crystal	symmetry	case	theory	remark	result
the gas-phase dissociative ionization e⁻ + CoCp(CO)(NH3) → CoCp(NH3)⁺ + CO + 2 e⁻	-	-	r2SCAN-D4//ωB97X-D3(BJ)	not checked against measurements; a ground state's spin is unsure	thermochemical reaction threshold ΔE(0 K) 7.49 eV
superlattice of alternating (111) layers of perovskite SrTiO3 and CaHfO3	-	period of 1 + 1 cation planes, relaxed to zero stress, Pc symmetry	PBEsol	not checked against measurements	min. optical phonon freq. at Γ (40 atoms/cell, no NAC) 78 cm⁻¹; highest Γ-point optical phonon frequency (40-atom cell, without LO-TO splitting) 802 cm⁻¹
amorphous Ta2O5 with 4.7×10¹⁴ OH/cm²	-	reaction O-H* + HfCl4 → O-HfCl3* + HCl at a full inhibitor layer of butylphosphonic acid (bound by BuPO3H2 + OH* → PC4H10O3* + H2O; 4.7 per nm²), less one molecule per cell,, 10 Pa gas pressure, 1.27 nm² cell	transition-state theory on rev-vdW-DF2//r2SCAN+rVV10	not checked against measurements; an unconfirmed saddle; one patch of a glass that a learned potential made; the reference layer relaxed to a lower form; the slab has a lower form; with estimated vibrations	log10 of the net rate per site in s⁻¹ at 150 °C, ignoring competing reactions -11.7; log10 of the net rate per site in s⁻¹ at 250 °C, ignoring competing reactions -7.4; log10 of the net rate per site in s⁻¹ at 350 °C, ignoring competing reactions -6.1
gas-phase reaction Zr(N(CH3)2)4 + cyclo[CH2SiH2CH2SiH2] → Zr(CH2SiH2CH2SiH2N(CH3)2)(N(CH3)2)3	-	second reactant: a molecular model of a carbosilane ring of two Si; surface modeled: a low-k organosilicate	PBE0-D3(BJ)//ωB97X-D3(BJ)	not checked against measurements; the new group bends back onto the metal, which a surface may not allow	enthalpy change of the reaction at 298 K -77.2 kJ/mol
2H-phase MoTe2 (P63/mmc) with 4.17% Re-for-Mo substitution (dopant concentration 5.4×10²⁰ cm⁻³)	-	bulk layered crystal, periodic array of neutral dopants, at the undoped r2SCAN+rVV10 lattice, site symmetry mm2, no spin-orbit coupling	LAK on r2SCAN+rVV10 geometries	not checked against measurements; another form is close in energy, and other methods may prefer it	energy of the conduction valley at K relative to the band edge (undoped host) 0.172 eV; change on doping in the energy of the conduction valley at K relative to the band edge -0.033 eV; depth of the valence valley at K below the valence band edge (undoped host) 0.025 eV; change on doping in the depth of the valence valley at K below the valence band edge -0.015 eV
bare NiAl(110) surface	-	C atom (bonded to 3 H and C; one of 2 alike) of intact adsorbed HNEt2, at a coverage of 1.08/nm²	r2SCAN+rVV10	-	C–H bond length 1.09 angstrom; bonded C–C distance 1.51 angstrom; height above the topmost non-hydrogen atom of the adsorbate-free surface 3.4 angstrom
H2* on Co(0001)	-	-	detailed balance with unit sticking on r2SCAN+rVV10//rev-vdW-DF2	the same calculation in rev-vdW-DF2 missed its lab check on binding energies	log10 k_des(200 °C) in s⁻¹ 11.1; log10 k_des(300 °C) in s⁻¹ 11.6; log10 k_des(400 °C) in s⁻¹ 11.9
BaGe3Pt	I4mm	DFT-r2SCAN optimised crystal structure	r2SCAN + Boltzmann transport with a constant mean free path	this method missed its lab check; the bands' parts of the mean Hall coefficient nearly cancel, so unequal scattering could change even its sign	single-band carrier concentration at 295 K from the absolute value of the mean R_H 4.78 ×10²² cm⁻³; Hall mobility per nanometre of carrier mean free path (T = 295 K) 0.723 cm2/V·s
[MoO2(C2O4)(H2O)2] species in an aqueous medium	-	distorted octahedral, singlet, ligand bound by 2 carboxyl O; ligand, in any protonation state: oxalate	B3LYP-D4/C-PCM with no outer waters	-	bond length r(O-H) at the H bearing the most positive charge 0.975 angstrom; zero-point energy 217.8 kJ/mol; number of atoms directly bonded to the molybdenum atom 6
wurtzite Al0.67Sc0.33N doped with 4.17% B on the cation sites	-	fully relaxed, single Al30Sc16B2N48 SQS	HSE06	this method missed its lab check	calculated E_g (counting any defect levels) 4.01 eV
beta-Ga2O3	C2/m	Mn on Ga's site, in its lowest form at each charge	HSE06	the supercell may bias an open shell's anisotropy; not checked against measurements	ΔE_f (q = 0) at a hydrostatic volume change ΔV/V_0 = -1.5% 20 meV; ΔE_f (q = 0) at a hydrostatic volume change ΔV/V_0 = +1.5% -20 meV; change in defect formation energy at -2% biaxial strain in the (001) plane for charge state 0 34 meV; change in defect formation energy at +2% biaxial strain in the (001) plane for charge state 0 -42 meV; ΔE^f (q = 0, σ ∥ [100], ε = -1%) -19 meV; ΔE^f (q = 0, σ ∥ [100], ε = +1%) 16 meV
amorphous Al2O3 with 7.2×10¹⁴ OH/cm²	-	reaction OH* + EtOH → OEt* + H2O (EtOH = ethanol), 10 Pa gas pressure, 1.11 nm² cell	transition-state theory on rev-vdW-DF2//r2SCAN+rVV10	this method missed its lab check on sticking probabilities; one patch of a glass that a learned potential made; the slab has a lower form	log10 of the net rate per site in s⁻¹ at 150 °C, ignoring competing reactions 1.4; log10 of the net rate per site in s⁻¹ at 250 °C, ignoring competing reactions 1.1; log10 of the net rate per site in s⁻¹ at 350 °C, ignoring competing reactions 0.9; log10 of the net rate per site in s⁻¹ at 450 °C, ignoring competing reactions 0.8
single gas-phase pair of neutral Ge and Sb atoms	-	lowest state found, V(r)/(Z_1Z_2e²/4πε_0r)	scalar-relativistic r2SCAN	not checked against measurements	screening function φ(2.2 Å) -0.000219
H solute at the fcc Rh Σ3 (111)[1-10] STGB (coherent twin)	-	interstitial impurity, 5.33 impurity atoms per nm²	r2SCAN + Landauer transport	this method missed its lab check on pure metals' clean boundaries; the solute hardly binds there; the solute's site lies off the boundary plane; may not be converged	increase in resistance-area product over the clean boundary 0.0241 fΩ m²; AR 0.0977 fΩ m²; 1 − T̄ (T̄ = mean electron transmission probability) 17.8 %; area-normalised Landauer conductance, G/A 1.821 ×10¹⁵ S/m²
reduced-density amorphous InGaZnO4 (ρ = 4.75 g cm⁻³)	-	Ga atom (neighbours O at 1.82, 1.84, 1.97 and 2.02 Å; H at 1.95 Å; nearest metal Zn at 2.89 Å; 1.95 Å from the defect) at interstitial H (charge 0; as H on metal; nearest metals Zn at 1.7 Å, Ga at 2.0 Å, Zn at 3.3 Å, Zn at 3.7 Å and In at 3.7 Å)	r2SCAN	a learned potential made the glass; the structure isn't a minimum in HSE06; this form is never the stable one in HSE06	local s spin magnetization inside the PAW sphere -0.006 electrons; p contribution to the atom's net spin in its projector augmented-wave (PAW) sphere -0.001 electrons; d-orbital spin population in the atom's PAW sphere 0.013 electrons
Sn-doped orthorhombic Pbcn ZrO2 with 25% of cation sites doped	-	fully relaxed, single Zr24Sn8O64 SQS	PBEsol	not checked against measurements	energy difference from the polar Pca2_1 phase, E − E(Pca2_1) 14.6 meV per formula unit
Co5 cluster on Al(111)	-	energetically preferred flat adsorption geometry	r2SCAN+rVV10	-	smallest Co-Co separation within the cluster 2.37 angstrom; closest contact with a surface Al atom 2.37 angstrom; m_s of the cluster (Hirshfeld, net) 8.6 μB; cluster adhesion energy referenced to the unrelaxed gas-phase cluster in its supported shape (positive means bound) 9.83 eV
CO adsorbed on aminated monoclinic HfO2(001), with 3.8 bridging NH2 and 3.8 bridging OH per nm²	-	coverage 0.95 per nm², intact	rev-vdW-DF2//r2SCAN+rVV10	not checked against measurements; the surface is metastable, as it has a lower form	adsorption energy (negative if bound) -0.38 eV
dissociation of gaseous Co(CO)2(NO) into Co(CO)2 and NO	-	-	B2GP-PLYP-D3(BJ)//ωB97X-D3(BJ)	not checked against measurements; the double hybrid and the other functionals disagree; spin-contaminated	bond dissociation energy at 0 K 0.52 eV
C solute at the 52.2° asymmetric Σ75 (3 -4 0)/(2 -11 10) boundary in RuAl (CsCl structure)	-	most stable arrangement found, 4.5 solute atoms per nm²	LAK + Landauer transport	the same calculation in r2SCAN missed its lab check on pure metals' clean boundaries; the solute changed the boundary's structure; a lower structure may exist	increase in resistance-area product over the clean boundary 0.61 fΩ m²; AR 2.03 fΩ m²; mean electron reflectivity seen from the (3 -4 0) grain 73.2 %; mean electron reflectivity seen from the (2 -11 10) grain 73.4 %; area-normalised Landauer conductance, G/A 0.3619 ×10¹⁵ S/m²
silicon-doped HfO2 in the polar Pca2_1 phase, Si on 3.12% of cation sites	-	zero external stress, single Hf31SiO64 SQS cell, lowest-lying free (unconstrained) switching path found, 32-f.u. cell	r2SCAN	not checked against measurements	polarization switching barrier 28.8 meV per formula unit
amorphous In-Ga oxide (In:Ga = 3:1)	-	Ga atom (with a share of the trapped electrons; neighbours O at 1.83, 1.91 and 1.93 Å; nearest metal In at 2.75 Å; 2.83 Å from the defect) at interstitial H (charge -1; as a hydroxyl; nearest metals In at 2.6 Å, Ga at 2.8 Å, Ga at 2.8 Å, In at 2.9 Å and Ga at 3.0 Å)	r2SCAN	such values missed their lab check; a learned potential made the glass; it may ionize in a larger cell; metals trap two of the electrons, and in HSE06 such forms are almost never as stable as charge +1; the sign means little, as η is near 1	nuclear quadrupole coupling constant C_Q of ⁷¹Ga -14.5 MHz; η (EFG) 0.87
amorphous Si3N4 with 4.3 NH2 and 4.3 NH per nm²	-	(1-ethyl-1,4-cyclohexadiene)(ethylbenzene)ruthenium adsorbed on a full inhibitor layer of acetic acid (bound by AcOH + NH2* → C2H3O2* + NH3; 4.3 per nm²), less one molecule per cell,, 1.16 nm² cell, gas at 10 Pa	transition-state theory on rev-vdW-DF2//r2SCAN+rVV10	not checked against measurements; crowded by its periodic images; one patch of a glass that a learned potential made; the slab has a lower form; with estimated vibrations	log10(θ) at adsorption-desorption equilibrium for the intact molecule, 250 °C, reactions ignored -7.7
MgF2 (110)	-	reaction Mg* + 2 F* + Ga(NMe2)3(g) → Mg vacancy + MgF(NMe2)(g) + GaF(NMe2)2(g) at a top Mg atom (originally bonded to 5 F), surface unit cell of 1.58 nm²	r2SCAN+rVV10	this method missed its lab check on which materials etch	overall reaction energy per atom removed 6.93 eV